Calculated properties

The reaction O-AlH2(NEtMe2)* + H2O → O-AlH(OH)(NEtMe2)* + H2 (co-reactant's ligand exchange; following O-H* + AlH3(NEtMe2) → O-AlH2(NEtMe2)* + H2; the grafted Al is bonded to one O of the surface) on hydroxylated α-cristobalite SiO2(101) (single silanols, 4.9 OH/nm²) (simulation cell of area 1.63 nm²) was studied in r2SCAN+rVV10, where its zero-point energy correction to the activation barrier from the adsorbed state equals -0.05 eV, its zero-point energy correction to the transition-state energy relative to the separated reactants equals 0.05 eV, its ΔE_ZPE for reactant adsorption before reaction equals 0.10 eV and its ΔZPVE from isolated reactants to isolated products equals -0.11 eV.
The etch step (*Ge)GeHF2 + H2O(g) → *GeH + GeHF2(OH)(g) (H2O breaking the last Ge-Ge back bond) on Ge(111):H (1 H per top Ge) (in-plane cell area of 1.25 nm²) was studied in r2SCAN+rVV10, where its ZPE correction to the activation energy from the adsorbed state equals -0.13 eV, its ZPE correction to the transition-state energy relative to the separated reactants equals -0.07 eV, its ΔZPE_ads (before reaction) equals 0.06 eV and its zero-point correction ΔE_ZPE to the energy of reaction from isolated reactants to isolated products equals -0.02 eV.